{"formula": "Ag7TaO6", "sg": "No. 146", "xc": "DFT-r2SCAN", "theoretical minimum direct band gap [eV]": 0.931}
{"formula": "AgNCO", "sg": "No. 11", "xc": "PET-MAD-S 1.6+D3(BJ) (machine-learned potential)", "lowest optical-branch frequency at the BZ center (negative for an imaginary mode) [cm⁻¹]": 37.90}
{"formula": "PbZnSn2Se4", "sg": "No. 12", "case": "on the lattice of PbCdSn2Se4", "xc": "DFT-r2SCAN", "theoretical minimum direct band gap [eV]": 0.723}
{"formula": "BeHg2Zn2Se5", "sg": "No. 119", "case": "-2.4% uniaxial strain along [100]", "xc": "N12-SX", "theoretical minimum direct band gap [eV]": 1.300}